DFT results

Ca3Au2Zn9 (space group Immm)
functional: r2SCAN
plasma frequency: 4.52 eV
rms Fermi velocity: 6.41 ×10⁵ m/s
resistivity times mean free path: 16.9 ×10⁻¹⁶ Ω m²
lowest plasma frequency: 4.09 eV
highest plasma frequency: 5.19 eV
resistivity times mean free path along best axis: 13.2 ×10⁻¹⁶ Ω m²

IrAsP (space group P21)
functional: HSE06
calculated band gap: 1.21 eV

SnIn4AgS8 (space group R3m)
functional: r2SCAN
interband ε2 (0.5 eV): 0.78
interband ε2 (0.75 eV): 2.5
interband ε2 (1 eV): 0.48
interband ε2 (1.25 eV): 1.3
interband ε2 (1.5 eV): 0.57
interband ε2 (2 eV): 1.0

Cs2RbInSb2 (space group Ibam)
functional: r2SCAN+rVV10
electrons per atom (filled shells, In 5p): 1.9
electrons per atom (filled shells, Sb 5s): 1.7
band centre from the valence band top (filled shells, Sb 5s): -8.04 eV
electrons per atom (filled shells, Sb 5p): 4.2
band centre from the valence band top (filled shells, Sb 5p): -1.03 eV

CaSrBa2Se4 (space group P2/m)
functional: r2SCAN+rVV10
electron effective mass: 0.45 m_e

CuVO4 (space group Imma)
functional: r2SCAN+rVV10
gap slope with pressure: 1.7 meV/GPa
calculated gap slope with log volume: -0.13 eV
hydrostatic bulk modulus: 75.0 GPa

CsB3S5 (space group P212121)
functional: r2SCAN
field gradient Vzz (Cs): -2.68 ×10²¹ V/m²
field gradient's asymmetry (Cs): 0.93
quadrupole coupling size (Cs): 0.222 MHz
highest NQR line (Cs): 0.043 MHz

Mo6W5Sc (space group Immm)
functional: r2SCAN
interband ε2 (0.5 eV): 66
interband ε2 (0.75 eV): 44
interband ε2 (1 eV): 37
interband ε2 (1.25 eV): 35
interband ε2 (1.5 eV): 33
interband ε2 (2 eV): 24